DFT results

phosphosilicate glass (PSG) with P:Si = 1:8 (Si32P4O74 model), reaction P=O + HF → P(F)-OH of one molecule with one P=O bond, at one 1.45 Å bond picked for a low transition state, with the attacked P bonded to 4 O, and the double bond's O to 1 P, at the transition state by r2SCAN+rVV10 (remark: the glass is a bond-switching model; other bonds change too; the highest of 2 saddles) => distance from the attacked P to the double bond's O 1.57 Å, distance from the molecule-derived F to the attacked P site 1.96 Å, separation of the migrating hydrogen from the molecule-derived fluorine 2.05 Å, distance from the double bond's O to the transferred H 0.97 Å